We ran r2SCAN+rVV10 on rescaled r2SCAN geometries on N_i diffusion in NbAl3 (space group I4/mmm) (remark: not checked against measurements) and found that its classical (001) in-plane migration barrier (no ZPE) is 1.23 eV and its ZPE-corrected (001) in-plane migration barrier (ZPE from r2SCAN) is 1.22 eV.

When Cl_i diffusion in W2C (space group P-31m) is calculated with RPBE on rescaled r2SCAN geometries (remark: not checked against measurements; reaching this path from the most stable site may cost more; by separate channels that join only at a higher energy), the classical (001) in-plane migration barrier (no ZPE) is 1.01 eV and the ZPE-corrected (001) in-plane migration barrier (ZPE from r2SCAN) is 1.00 eV.

When S_i diffusion in Ti (space group P6_3/mmc) is calculated with r2SCAN+rVV10 on rescaled r2SCAN geometries (remark: not checked against measurements), the classical (001) in-plane migration barrier (no ZPE) is 1.17 eV and the ZPE-corrected (001) in-plane migration barrier (ZPE from r2SCAN) is 1.15 eV.

We ran r2SCAN on C_i diffusion in Ta2N (space group P-31m) (at rest C takes a site of N and pushes that atom out) (remark: not checked against measurements; the lowest interstitial has a host atom off its site, which may take a high barrier to reach; in the undisturbed crystal it would dissolve less, bind to vacancies more strongly and perhaps move faster; reaching this path from the most stable site may cost more) and found that its classical (001) in-plane migration barrier (no ZPE) is 3.20 eV and its zero-point-corrected activation energy for migration in the (001) plane is 3.16 eV.